First-principles data

| compound | symmetry | case | method | remark | surface energy [J/m2] |
|---|---|---|---|---|---|
| ordered Sr0.375Ca0.625 | R-3m, rhombohedral | (11-20) surface, 6.0 Å thick | optB88-vdW | doubtful: it includes the strain energy of another functional's geometry | 0.51 |